We ran scalar-relativistic Hartree-Fock on a single gas-phase pair of neutral C and Ca atoms (energies in the center-of-mass system, collision at zero impact parameter, lowest state found) (remark: not checked against measurements) and found that its internuclear separation at closest approach for E = 1 eV is 1.732 Å, its internuclear separation at closest approach for E = 3 eV is 1.612 Å, its internuclear separation at closest approach for E = 10 eV is 1.256 Å, its internuclear separation at closest approach for E = 30 eV is 0.969 Å, its internuclear separation at closest approach for E = 100 eV is 0.735 Å and its internuclear separation at closest approach for E = 300 eV is 0.525 Å.

When the A step (close-packed, with a square microfacet) on the (111) surface of CoSi2 (fluorite structure, unreconstructed, terrace ending in a whole Si-Co-Si layer, one layer high, from the vicinal (335) surface with terraces 11.9 Å wide, second lowest-energy edge termination in PBEsol at midway chemical potentials, whose least coordinated atom is Si with 5 neighbours, stoichiometric) is calculated with r²SCAN+rVV10 on rescaled PBEsol geometries (remark: this method missed its lab check), the formation energy per step-edge period is 1201 meV and the step formation energy β per unit length is 320.1 meV/Å.

We ran r²SCAN on Vac_Al–Si_Al in wurtzite AlN (P63mc, hexagonal) (minimum-energy configuration at every charge state) (remark: not checked against measurements) and found that its (0/−) thermodynamic transition level above the valence band edge is 1.56 eV, its pressure derivative of the (0/-1) level position above the valence-band maximum is 5 meV/GPa and its rate of change with pressure of E_C − E_T for the (0/-1) level is 37 meV/GPa.

When the point defect Cu_Si in diamond cubic Si (charge state -1, free-carrier scattering neglected) is calculated with HSE06 (partly with r²SCAN force constants) + T-matrix and Boltzmann transport (remark: the same calculation in r2SCAN missed its lab check on dopants that give free carriers; rough, as its electronic state depends on the k-points; the force constants are rough), the number density of defects degrading the 300 K lattice thermal conductivity by 10% is 1.4e+18 per cm³ and the number density of defects degrading the 300 K lattice thermal conductivity by 50% is 3e+19 per cm³.

We ran r²SCAN-D4//ωB97X-D3(BJ) on the gas-phase dissociative ionization e⁻ + Ge(allyl)Me3 → GeMe3⁺ + allyl + 2 e⁻ (remark: not checked against measurements) and found that its thermodynamic energy threshold E_thr at 0 K is 8.83 eV.

We ran PBE0-D3(BJ)//ωB97X-D3(BJ) on gaseous WHCl2 (name: dichlorohydridotungsten) (remark: the doublet is spin-contaminated, so the true gap may differ much) and found that its electronic energy of the doublet relative to the quartet is 0.57 eV.

When the O site occupied by N in a stack of amorphous SiO2 between two TiN(001) contacts with an extra 1.7 O per nm² (site coordinated to 2 Si and 1 Ti, 1.9 Å from the electrode's surface plane at interface 1, 8.6×10¹³ cm⁻²) is calculated with LAK (remark: one site in one model), the number of electrons transferred from the defect to the electrode (Bader) is -0.46 and the net Bader charge of the N atom is -2.24 e.

We ran r²SCAN+rVV10 on polar orthorhombic ZrO2 (space group 29) with cation-site La at 6.25% and compensating O vacancies on 1.56% of the O sublattice ((111) film, biaxial strain ε = +1%, one quasi-random cation arrangement in a Zr30La2O63 cell) and found that its density is 5.972 g/cm^3 and its effective polar phonon frequency ω_eff is 280 cm-1.

We ran ωB97M-V//ωB97X-D3(BJ) on the electron-attachment-induced fragmentation of vapor-phase WCl2Br into WCl2⁻ and neutral Br (remark: not checked against measurements; includes a large, rough spin-orbit shift; a ground state's spin is unsure) and found that its thermodynamic energy threshold E_thr at 0 K is 1.60 eV.

We ran PBEsol on Sn on Hf's site in monoclinic HfO2 (P21/c) (neutral) and found that its d(Sn–O) to the closest O atom is 2.04 Å, its radial force constant of the shortest Sn–O pair is 8.4 eV/Å², its d(Sn–O) for the 2nd closest O atom is 2.05 Å, its k_stretch(Sn–O) for the 2nd closest O atom to Sn is 7.5 eV/Å², its tin–oxygen separation for the 3rd to 4th closest neighbouring oxygen atoms is 2.12 Å and its k_stretch(Sn–O) for the 3rd–4th nearest O is 4.8 eV/Å².

We ran rev-vdW-DF2 on the band of the scissor of NH2 bonded to Si (one mode per cell) at the reacting site before the step N-MoCl4* + NH3 → N-MoCl3(NH2)* + HCl (earlier: MoCl5 binds at N-H and loses Cl as HCl; one surface proton had also moved) on β-Si3N4(0001) with 6.0 NH2 and 6.0 NH per nm² (1.5 nm² cell) (remark: not checked against measurements) and found that its out-of-plane IR intensity per cell is 20 km/mol.

When polar orthorhombic ZrO2 (space group 29) with cation-site Sb at 18.8% and compensating O vacancies on 4.69% of the O sublattice (fully relaxed, single Zr26Sb6O61 SQS) is calculated with LDA, the ε_r^S (static, mean) is 26.7, the static relative permittivity ε_r along the long axis a at constant strain is 23.8, the strain-clamped static dielectric constant ε_bb is 28.2 and the static dielectric constant along the polar c axis at fixed strain is 28.3.

When NCCN* → CCN* + N* on Ir(111) is calculated with r²SCAN+rVV10//rev-vdW-DF2 (remark: not checked against measurements), the reaction energy with each species adsorbed separately is -1.22 eV.

We ran r²SCAN+rVV10 on atomic Cl adsorbed on amorphous Si2N2O with 1.7 NH2, 3.4 OH and 3.4 NH per nm² (adsorbate surface density 0.85 × 10¹⁸ m⁻²) (remark: one small patch, and a learned potential made the glass; the surface is metastable, as it has a lower form) and found that its Q_Bader(adsorbate), net is -0.45 e, its adsorbate-induced shift of the vacuum level is 0.54 eV and its absolute value of the Hirshfeld magnetic moment on the adsorbate is 0.47 μ_B.

When the reaction cyclo[CH2CH2CH2CHCH]* → cyclo[CH2CH2CHCHCH]* + H* on Si-terminated hexagonal MoSi2(10-11) is calculated with optB88-vdW//rev-vdW-DF2 (remark: not checked against measurements), the reaction energy with each species adsorbed separately is 0.50 eV.

We ran harmonic transition-state theory on rev-vdW-DF2 on the surface step SiHOC(CH3)(CHC(CH3)(O))* → SiOC(CH3)(CHC(CH3)(O))* + H* on the Ni/Si-terminated NiSi(111) surface (remark: this method missed its lab check on barriers; the saddle has no imaginary mode on a rigid slab; the saddle is mainly another motion than the bond's breaking) and found that its log10 of the rate constant of the forward reaction in s⁻¹ at 200 °C is 6.8, its log10 of the rate constant of the forward reaction in s⁻¹ at 300 °C is 7.6 and its log10 of the rate constant of the forward reaction in s⁻¹ at 400 °C is 8.2.

We ran HSE06 on monoclinic (P21/c) ZrO2 with La on 3.12% of the cation sites, Gd on 3.12% of the cation sites and compensating vacancies on 1.56% of the O sites (stress-free, one quasi-random Zr30LaGdO63 cell) and found that its ε_r^S (static, mean) is 19.8, its smallest principal static relative permittivity, strain-clamped is 17.0, its intermediate principal clamped static permittivity ε^S is 20.7 and its largest principal low-frequency dielectric constant, clamped (fixed strain) is 21.8.

When the gas-phase dissociation Mo(NtBu)2(OH)⁺ → Mo(NtBu)2 + OH⁺ is calculated with ωB97M-V//ωB97X-D3(BJ) (remark: not checked against measurements; a ground state's spin is unsure), the D(0 K) is 10.70 eV.

We ran binary-encounter-Bethe (BEB) theory on Hartree-Fock orbitals with an ωB97M-V threshold on gaseous C2H4 (name: ethylene) and found that its σ_max (total electron-impact ionization) is 5.14 Å².

We ran B2GP-PLYP-D3(BJ)//ωB97X-D3(BJ) on the gas-phase ion-pair formation e⁻ + CF3C≡CH → CF3CC⁺ (rearranged) + H⁻ + e⁻ (parent molecule: 3,3,3-trifluoropropyne) (remark: not checked against measurements) and found that its thermodynamic energy threshold E_thr at 0 K is 15.38 eV.

When the gas-phase dissociation Si(OH)(OtBu)3 → Si(OH)(OtBu)2 + OtBu is calculated with PBE0-D3(BJ)//ωB97X-D3(BJ) (remark: not checked against measurements), the BDE(0 K) is 5.14 eV.

We ran DD-PBE0 on r²SCAN geometries on Mg_i in a-SiBCN:H (8% H) (q = +2, E_F = E_g/2 above the VBM, average of the lowest-energy sites of all cells) (remark: not checked against measurements; the glass is a bond-switching model; the guest binds to a flaw of the glass in some cells; the glass settled further in some cells) and found that its insertion energy relative to an isolated Mg atom is -2.64 eV.

When F⁺ fragment ion production via e⁻ + BF2I → BFI + F⁺ + 2e⁻ in the gas phase is calculated with PBE0-D3(BJ)//ωB97X-D3(BJ) (remark: not checked against measurements), the thermodynamic energy threshold E_thr at 0 K is 24.35 eV.

We ran scalar-relativistic Hartree-Fock on a single gas-phase pair of neutral F and In atoms (lowest state found, referenced to the free atoms) (remark: not checked against measurements) and found that its interaction energy at a separation of 1.1 Å is 45.68 eV, its interaction energy at a separation of 1.2 Å is 26.35 eV, its interaction energy at a separation of 1.3 Å is 14.03 eV, its interaction energy at a separation of 1.4 Å is 6.394 eV, its interaction energy at a separation of 1.5 Å is 1.767 eV and its interaction energy at a separation of 1.6 Å is -0.955 eV.

We ran transition-state theory on r²SCAN-D4//PBE0-D3(BJ) on the gas-phase reaction As(OtBu)3 + NH3 → As(NH2)(OtBu)2 + tBuOH (remark: not checked against measurements; the barrier from the reactants' complex may be much higher) and found that its log10 of the reaction frequency per molecule (s⁻¹) in 100 Pa of co-reactant at 200 °C is -13.5, its log10 of the reaction frequency per molecule (s⁻¹) in 100 Pa of co-reactant at 300 °C is -10.8 and its log10 of the reaction frequency per molecule (s⁻¹) in 100 Pa of co-reactant at 400 °C is -8.9.

We ran LAK on Zr2PdSb3 (P-4m2, tetragonal) (DFT-r2SCAN optimised crystal structure) and found that its ρλ along the a axis at constant λ is 14.8 ×10⁻¹⁶ Ω m², its product of bulk resistivity and electron mean free path for current along c, with constant mean free path is 80.0 ×10⁻¹⁶ Ω m² and its ρλ product (constant mean free path, from the direction-averaged conductivity) is 20.3 ×10⁻¹⁶ Ω m².

When a shorted capacitor of polar (Pca21) Hf0.5Zr0.5O2 (111) between Ru(0001) electrodes (6 cation planes thick, ordered alloy, hcp Ru strained to fit the film, abrupt single-domain model, polarization counted from cubic fluorite, with Si in place of all the outermost cations at its top interface, polarized away from the top interface, planes counted from the interface that the polarization points away from) is calculated with r²SCAN+rVV10 (remark: not checked against measurements; the film became distorted at an interface), the DOS(E_F) of cation plane 1 is 0.0062 per eV per cation, the DOS(E_F) of cation plane 2 is 0.00077 per eV per cation, the DOS(E_F) of cation plane 3 is 4.5e-05 per eV per cation, the DOS(E_F) of cation plane 4 is 0.00031 per eV per cation, the DOS(E_F) of cation plane 5 is 0.0060 per eV per cation and the DOS(E_F) of cation plane 6 is 0.12 per eV per cation.

We ran optB88-vdW//rev-vdW-DF2 on the reaction Mo(PhEt)* → Mo* + PhEt* on Mo(110) precovered with 8.0 O per nm² (1.12 nm² cell, PhEt: ethylbenzene) (remark: the same calculation in rev-vdW-DF2 missed its lab check on clean surfaces' barriers; only an estimate, as no saddle converged) and found that its transition-state energy relative to the adsorbed reactant is 1.92 eV.

We ran ωB97X-D3(BJ) on gaseous B(vinyl)3⁻ (doublet, anion of: trivinylborane) and found that its center-to-ligand B-C separation is 1.556 Å and its C–B–C angle is 120 °.

When OH adsorbate on a free graphene layer (undissociated, 0.77 molecules/nm²) is calculated with RPBE-D3//r²SCAN+rVV10 (remark: not checked against measurements), the adsorption energy, negative when adsorption is favourable is -0.59 eV.

When the reaction Si-N + H2 → Si-H + H-N of one molecule with one Si-N bond in amorphous SiOCN with 11% H (modelled as Si40O40N18C10H14) (at one 1.75 Å bond picked for a low product, with the attacked Si bonded to 2 O and 2 N, and the leaving N to 3 Si at angles of 125° and 126° to the bond, at the transition state) is calculated with r²SCAN+rVV10 (remark: the glass is a bond-switching model), the QTAIM charge of the attacked Si center is 3.14 e, the QTAIM charge of the leaving N atom is -2.09 e, the Bader charge on the attacking H atom of the molecule is -0.57 e and the net Bader charge on the transferring H is 0.37 e.

We ran transition-state theory on r²SCAN+rVV10 on the reaction SiH2Cl2(g) → SiHCl2* + H* (dissociative adsorption; SiHCl2 goes to the C atom and H to the Si atom) at an atom of a step's edge and a top atom bonded to it (bare C and bare Si) on H-covered 4H-SiC(0001) with bilayer steps, apart from the reacting sites (surface cell area 2.62 nm²) (remark: this method missed its lab check on barriers) and found that its log10 r (r in s⁻¹ per free site), from the gas phase at 1 Torr and 1100 °C is 2.1, its log10 r (r in s⁻¹ per free site), from the gas phase at 1 Torr and 1350 °C is 2.1, its log10 r (r in s⁻¹ per free site), from the gas phase at 1 Torr and 1600 °C is 2.1, its log10 of the rate constant in s⁻¹ from the adsorbed state at 1100 °C is 10.9, its log10 of the rate constant in s⁻¹ from the adsorbed state at 1350 °C is 11.1 and its log10 of the rate constant in s⁻¹ from the adsorbed state at 1600 °C is 11.2.